OH-terminated α-cristobalite SiO2(101) bearing 4.9 single Si–OH groups per square nanometer, surface O atom (bonded to H and Si, and to Hf of the adsorbate; level with the adsorbate-free surface's top heavy atom) beside the adsorbed product of the step O-HfCl3* + glycol → O-HfCl2(OCH2CH2OH)* + HCl (earlier: HfCl4 binds at O-H and loses Cl as HCl), surface coverage 0.61 nm⁻² by r2SCAN on r2SCAN+rVV10 geometries (remark: the product may have lower forms) -> Bader charge of O (ground state) -1.45 e, Bader charge of O (with the core hole, counting its charge) -0.89 e